Simulation summary

We ran rev-vdW-DF2 on solid Mo(C16H20)(Me)2 (C16H20 has SMILES CC(C)(c1ccc[cH-]1)C(C)(C)c1ccc[cH-]1) (molecular solid in P21/c, primitive cell of 4 formula units, assumed to pack like the corresponding tungsten compound) (remark: this method missed its lab check on differences between like compounds; this functional's sublimation energies depend on the pseudopotentials) and found that its sublimation energy at 0 K without ZPE is 118.1 kJ mol⁻¹, its approximate solid-to-gas enthalpy change at 298 K (static energy change − 2RT) is 113.2 kJ mol⁻¹, its intermolecular cohesive energy (molecules fixed in their crystal conformation) is 120.1 kJ mol⁻¹ and its molecular relaxation energy (gas-phase minimum minus isolated molecule at its crystal geometry) is -1.9 kJ mol⁻¹.
When zinc- and tantalum-codoped wurtzite AlN, with 4.17% and 2.08% of cation sites occupied, respectively (zero pressure, one Al$_{45}$Zn$_{2}$TaN$_{48}$ SQS) is calculated with HSE06 (remark: not checked against measurements), the a-axis length is 3.120 Å and the lattice constant c is 4.985 Å.
We ran HISS on Li on Zn's site next to a vacancy of O in InGaZnO4 (P2/m) (with its cations ordered, on the O site with 3 In + 1 Zn neighbours at a mean 2.12 Å, net spin 0 μB at charge +1 and 1 μB at charge 0, in a metastable form at charge +1) (remark: one charge is never the lowest (negative U); such values missed their lab check) and found that its vertical defect-to-conduction-band transition energy, initial charge 0 is 1.63 eV and its vertical optical emission energy, defect to valence band, charge 0 before capture is 2.41 eV.
When the gas-phase protolysis SiCl4 + N2H4 → SiCl3NHNH2 + HCl is calculated with ωB97X-D3(BJ), the ΔS$_{r}$(T = 298 K, P = 1 bar) is 4.4 J/(mol K) and the ΔZPE of reaction is -11.7 kJ mol⁻¹.
When Sc/V co-substituted anatase TiO$_{2}$ with 1 Sc and 1 V on the Ti sublattice per 8 f.u. (most stable configuration found, cell and ions fully relaxed, P$\bar{4}$2m symmetry) is calculated with PBEsol (remark: not checked against measurements), the ω$_{min}$ of the optical phonons at Γ (24-atom cell, nonanalytic term excluded) is 67 cm^-1 and the highest long-wavelength optical phonon frequency (24-atom cell, no longitudinal-transverse splitting) is 810 cm^-1.
We ran PBE0-D3(BJ)//ωB97X-D3(BJ) on gaseous FeCl2(CO)2 (name: dicarbonyldichloroiron) (remark: not checked against measurements) and found that its vertical ionization potential is 9.17 eV, its vertical electron affinity is 1.81 eV, its adiabatic EA is 2.60 eV and its vertical detachment energy of the anion is 3.10 eV.
When the reaction MoF6 → MoF5* + F* at a full inhibitor layer of bis(dimethylamino)dimethylsilane (bound by SiMe2(NMe2)2 + H* → SiC4H12N* + C2H7N; 1.8 per nm²) on amorphous Al$_{2}$O$_{3}$ with 7.2×10¹⁴ OH/cm² (cell footprint 1.11 nm², gas pressure set to 10 Pa) is calculated with transition-state theory on HSE06-D3(BJ)//r²SCAN+rVV10 (remark: not checked against measurements; from a constrained structure, not a true saddle; in the adsorbed product the ligand only bridges to the surface; its electronic state is in doubt; one patch of a glass that a learned potential made; other bonds change too; the slab has a lower form; the top may be a constrained point on the way into the layer; with estimated vibrations), the log10(net TOF / s⁻¹) at 250 °C, without competing reactions is 0.6, the log10(net TOF / s⁻¹) at 400 °C, without competing reactions is 0.6 and the log10(net TOF / s⁻¹) at 550 °C, without competing reactions is 0.4.
We ran r2SCAN on Co_i in amorphous CaMgSi$_{2}$O$_{6}$ (charge state +3, averaged over the lowest-energy site in each cell) (remark: a learned potential made the glass) and found that its net Bader charge of Co is 1.69 e and its spin moment of the whole cell (N↑ − N↓) is 4 μ_B.
We ran rev-vdW-DF2 on the Hf(NH$_{3}$)F adsorbate on the Hf/N-terminated HfN(100) facet (remark: the program warned about an electronic state) and found that its shortest interfacial Hf–N bond, adsorbate Hf to surface N is 2.12 Å, its shortest Hf(adsorbate)–Hf(surface) bond length is 3.12 Å, its shortest interfacial F–Hf bond, adsorbate F to surface Hf is 2.23 Å, its Hf-F bond length of the adsorbed species is 2.05 Å, its Hf-N bond length of the adsorbed species is 2.32 Å and its N-H bond length of the adsorbed species is 1.03 Å.
We ran rev-vdW-DF2 on r²SCAN+rVV10 geometries on one C atom on free-standing monolayer h-BN with a divacancy (remark: barely checked against measurements) and found that its binding energy at the most stable site (relative to the free atom, positive if bound) is 9.20 eV.
We ran BEEF-vdW on rev-vdW-DF2 geometries on an ordered monolayer of the aminosilane C15H35NSi (O-H* + R-SiMe2(NMe2) → O-SiMe2R* + HNMe2, R = undecyl) on α-cristobalite SiO$_{2}$(101) with 4.9 Q³ silanols per nm² (2.45 molecules/nm², 2 per cell) (remark: not checked against measurements) and found that its energy of reaction per attached molecule starting from the unfunctionalised substrate and the gas (negative if downhill) is -1.55 eV.
We ran harmonic transition-state theory on rev-vdW-DF2 on *CH$_{3}$CH$_{2}$CH$_{2}$CH$_{2}$ → *CH$_{3}$CH$_{2}$CH$_{2}$CH + *H on NbSi$_{2}$(10$\bar{1}$2) (Si-terminated) (remark: this method missed its lab check on barriers; the barrier may be too low, as DFT didn't follow the whole path) and found that its log10 k$_{f}$(200 °C) in s⁻¹ is 4.8, its log10 k$_{f}$(300 °C) in s⁻¹ is 6.3, its log10 k$_{f}$(400 °C) in s⁻¹ is 7.3 and its log10 of the site-normalized backward rate constant in s⁻¹ at unit coverages, 300 °C is 6.3.